With G₀W₀@r²SCAN, with spin-orbit coupling where it matters, at 300 K, we obtain for SiC (space group P63) (start: r²SCAN, carriers: holes) a density-of-states mass of the holes by G0W0 of 0.83 mₑ.